| formula | space group | case | theory | remark | result | experimental value |
|---|---|---|---|---|---|---|
| AlLuGa2S6 | R3 | - | DFT (r2SCAN) | - | static relative permittivity 27.8 | - |
| Ag6P2O6SeS | R3 | - | DFT (r2SCAN) | - | hole effective mass (harmonic mean over directions) 0.823 m_e | - |
| Pt6SiGe | I-42m | - | MACE-MPA-0 (machine-learned potential) | - | minimum optical phonon frequency ω_min at the Γ point (imaginary modes negative) -53.37 1/cm | - |
| LaLiS2 | P-3m1 | - | DFT (r2SCAN) | - | V/N 23.9 Å³/atom | - |
| NbLu3O7 | Cmcm | - | r2SCAN+D3(BJ)-ATM | without LO-TO splitting | highest Γ-point phonon frequency 929 1/cm | - |
| SnLiCsBr4Cl2 | C2 | -3% (001) biaxial strain, out-of-plane dimension fixed | DD-RSH-CAM | - | calculated Eg^dir 5.336 eV | - |
| MoVSiGe | Pmm2 | - | hybrid DFT (HSE06) | doubtful: it relaxed to a cell whose proportions differ from the given one's by over 8% | calculated band gap 0.00 eV | - |
| HfSi5C6 | R3 | ε_biax = -1.5% in the (0001) plane | DSH | - | calculated band gap 2.40 eV | - |
| CdZn3O4 | R-3m | - | DFT (PBEsol) | - | c33 278.3 GPa; c44 58.09 GPa; Poisson's ratio (Voigt–Reuss–Hill average) 0.345; polycrystalline longitudinal elastic wave velocity vl 5.892 km/s; transverse elastic wave velocity in the polycrystal 2.864 km/s; Debye temperature (elastic) 437.1 K | - |
| YBiV2O8 | I-4m2 | - | WC | doubtful: it includes the strain energy of another functional's geometry | enthalpy of mixing ΔH_mix from the I41/amd end members YVO4 and BiVO4 7.246 meV/atom | - |
| Cu4CdCaO6 | Pmm2 | - | r2SCAN+SOC | - | V/N 12.0 Å³/atom | - |
| HgYCsBr6 | P312 | - | DFT (PBEsol) | - | c33 10.62 GPa; c44 4.31 GPa; Poisson's ratio (Voigt–Reuss–Hill average) 0.373; polycrystalline longitudinal elastic wave velocity vl 1.965 km/s; transverse elastic wave velocity in the polycrystal 0.884 km/s; Debye temperature (elastic) 86.79 K | - |
| TiWSi3C5 | P3m1 | uniaxially strained by -2.4% along [11-20], zero transverse strain | HISS | doubtful: the cells may differ in a second way, such as a distortion that only some of them made, so their differences needn't come from the stated change | electronic density of states near the Fermi level (within about 0.2 eV) 0.128 states/eV per atom; energy difference ΔE with respect to the unstrained lattice 4.808 meV/atom; σ_uniaxial (tensile > 0) -9.398 GPa | - |
| Mg2In2Se5 | P-3m1 | - | r2SCAN+D3(BJ) | - | minimum optical phonon frequency ω_min at the Γ point (imaginary modes negative) 25.47 1/cm; average κL at 300 K 3.970 W/(m K); basal-plane (⊥ c) lattice thermal conductivity at T = 300 K 5.503 W/(m K); lattice thermal conductivity parallel to c (300 K) 0.905 W/(m K); average lattice thermal conductivity of the isotopically pure crystal at 300 K 4.027 W/(m K) | - |
| Pb2CaSrTeSe3 | Pm | - | DFT (LDA) | - | hole effective mass (harmonic mean over directions) 0.258 m_e | - |
| SnTi2 | P63/mmc | - | DFT (r2SCAN) | - | ρ 6.540 g/cm^3; average nearest-neighbor distance 2.757 Å; unit-cell parameter a 4.730 Å; cell parameter along the c axis 5.621 Å; mean bond length between the Sn site and its 11 nearest neighbours 2.931 Å | a = 4.65 Å (hP6) |